Computed values

Task: estimate the a mean-field microkinetic model on optB88-vdW//rev-vdW-DF2 (worse than guessing on published processes) result for two-step thermal ALD of Ru on Ru(10-15) with a Ru(ethylbenzene)(1,3-CHD) half-cycle followed by the CH3OH half-cycle (doses: 10 Pa for 2 s then 100 Pa for 10 s, with 5 s purges, PhEt: ethylbenzene, chd: 1,3-cyclohexadiene) (remark: this model missed its lab check; every site acts as a step edge in the model; the precursor already loosens a ligand as it lands; the model has no sink for the precursor's carbon, so any that stays limits growth; unlimited, CVD-like growth from an endless supply of gas, with solid C favoured).
Answer: net Ru growth per cycle (200 °C) 3.1 atoms/nm² and net Ru growth per cycle (300 °C) 300 atoms/nm²